Simulation summary

We ran PBEsol on Mg substituting for Cu in Cu2ZnSnSe2Te2 (space group Fmm2) (1 in 8) and found that its DOS near E$_{F}$ (about ±0.4 eV) is 0.209 states/eV per atom.
We ran PBEsol on Bi substituting for Cu in MgCu2O3 (space group Pmmn) (12.5% Bi) and found that its DOS near E$_{F}$ (about ±0.4 eV) is 0.390 states/eV per atom.
When a B-on-Zn substitution in strontium zinc platinum oxide (Sr3ZnPtO6) (space group R-3c) (substitution level 1/4) is calculated with HSE06, the substitutional energy is 1.2 eV.
When In$_{6}$Se$_{7}$S (space group R$\bar{3}$m) (middle pair) is calculated with r2SCAN+rVV10 (remark: doubtful: it includes the strain energy of another functional's geometry), the pairwise interaction energy ΔE$_{int}$ (positive = repulsive) is -0.011 eV.
We ran r2SCAN+rVV10 on a 2D sheet of HfSeTe (space group P$\bar{3}$m1) (3-layer) and found that its ionisation energy is 4.9 eV.
When Li$_{2}$PbS$_{2}$Se (space group Cmc2$_{1}$) is calculated with PBEsol, the effective mass of electrons is 0.69 mₑ.
When the (11-20) surface of KO3Br (space group R3m) (8.9 Å film) is calculated with LDA, the CBM depth below vacuum is 3.3 eV.
When a Zr$_{Hf}$ center in Hf$_{6}$CN (space group P$\bar{3}$1c) (1/24 substitution) is calculated with optB88-vdW (remark: doubtful: it includes the strain energy of another functional's geometry), the substitutional energy is 0.0 eV.